Simulation summary

* La3CTe (#11): r²SCAN+rVV10 worst-axis ρ0λ 83.8 ×10⁻¹⁶ Ω m², spin polarization of the current -25 %
* Nb2Pd4Au3 (#12): r2SCAN worst-axis ρ0λ 36.8 ×10⁻¹⁶ Ω m²
* Hf6MoPd (#139): r2SCAN worst-axis ρ0λ 17.6 ×10⁻¹⁶ Ω m²
* YRhInGa4 (P4/mmm): r2SCAN worst-axis ρ0λ 25.7 ×10⁻¹⁶ Ω m²
* Sr2Cu2Sn3 (#63): r2SCAN worst-axis ρ0λ 50.1 ×10⁻¹⁶ Ω m²
* Fe2Al (#12): r2SCAN worst-axis ρ0λ 14.0 ×10⁻¹⁶ Ω m², spin polarization of the current 72 %
* Ca3Pu2TaN6 (#12): r2SCAN worst-axis ρ0λ 111 ×10⁻¹⁶ Ω m², spin polarization of the current 90 %
* Eu5Ge3 (#140): r2SCAN worst-axis ρ0λ 113 ×10⁻¹⁶ Ω m², spin polarization of the current 7 %